We ran WC on Sn2ZnMgP4O16 (C2/m, monoclinic) and found that its calculated smallest direct gap is 2.875 eV.